- YAuTe2 (R-3m): HSE calculated minimum direct energy gap 1.511 eV
- monoclinic Zn4AtI7 (Cm): r²SCAN calculated minimum direct energy gap 1.876 eV
- triclinic C10H15N3O8 (P1): DD-RSH-CAM calculated minimum direct energy gap 8.178 eV
- tetragonal Sc2MgGeN4 (I-42m), -1.5% [100] uniaxial strain, lateral dimensions fixed: GLLB-SC calculated minimum direct energy gap 5.337 eV
- Ga2SeS (P2/m), +0.5% uniaxial strain along [010]: PBE0 calculated minimum direct energy gap 3.107 eV
- rhombohedral InF3 (indium trifluoride) (R-3c), +1.5% equibiaxial strain in (0001), other strain components zero: PBE0@PBE calculated minimum direct energy gap 7.054 eV [expt.: unstrained InF3 (R-3c): band gap 8.2 eV]
- triclinic PdS2I6 (P-1): rev-vdW-DF2 calculated minimum direct energy gap 0.732 eV
- K4NaLiB2P4 (Cm), at 2 GPa: HSE calculated minimum direct energy gap 2.702 eV, median energy of optical transitions 5.204 eV
- trigonal HfSrN2O8 (P-3): DD-r2SCANH calculated minimum direct energy gap 7.367 eV
- CH3SiNO (Pnma), at 6 GPa: HSE06+D3(BJ) calculated minimum direct energy gap 6.593 eV
- rhombohedral ZrMg2SiO6 (R3): r²SCAN calculated minimum direct energy gap 5.295 eV
- triclinic AlTe2 (P-1): HSE12s calculated minimum direct energy gap 0.921 eV